{"compound": "FeCoSi", "space_group": "P-3m1", "method": "DFT (r2SCAN)", "average volume per atom [Å³/atom]": 11}